Simulation summary

According to HSE06 hybrid DFT, the hydrogen–carbon complex (H_i–C_O) in monoclinic hafnium zirconate (HfZrO4) [Pc] (polar orthorhombic phase, Hf and Zr in alternate (001) planes, charge 0, spin 1/2, on the O site with 2 Hf and 1 Zr at a mean 2.11 Å, about C1 symmetry, nucleus: Zr with 6 O at 2.05 to 2.29 Å and 1 C at 2.30 Å, 2.3 Å from the atom with the most spin) (remark: this charge is never the stable one) has a f component of the site's PAW-sphere spin magnetisation of 0.001 electrons.